HISS run on cubic MnAl [Pm-3m] (remark: without LO-TO splitting) finished: maximum zone-center phonon frequency (no LO-TO splitting) = 286 1/cm
DFT (PBEsol) run on triclinic Al6AsP3Sb2 [P1] (remark: doubtful) finished: static dielectric constant = 11.9
DFT-LDA run on tetragonal Be5S4Te [I-4m2] finished: electron band mass = 0.39 m_0
DFT (PBEsol) run on cubic Fr2TlInCl6 [Fm-3m] finished: lowest Γ-point phonon frequency excluding acoustic modes (imaginary reported as negative) = -27.66 1/cm, ε∞ (isotropic average) = 3.562, static refractive index n(0) averaged over directions = 1.887, linear birefringence (e-ray index minus o-ray index) = 0.000
HSE06 hybrid DFT run on tetragonal SrPdAlSi2 [I-4m2] (remark: doubtful: it includes the strain energy of another functional's geometry) finished: ΔHf = -0.65 eV per atom
SevenNet-0 (machine-learned potential) run on cubic TiV2Ru [F-43m] finished: volume = 14.1 Å3/atom
DFT (PBEsol) run on trigonal SrLaAg2Pb2 [P-3m1] finished: C33 = 50.71 GPa, C44 = 21.57 GPa, Poisson's ratio (Voigt–Reuss–Hill average) = 0.253, speed of sound (longitudinal, polycrystalline) = 3.052 km/s, polycrystalline shear wave velocity = 1.755 km/s, elastic-constant Debye temperature TD = 192.2 K
PBEsol+DMFT run on B19 NbPt finished: maximum dynamically screened moment of a d shell in the paramagnetic state = 0.187 μB, largest instantaneous d-shell magnetic moment = 1.744 μB, mass enhancement m*/m = 1.125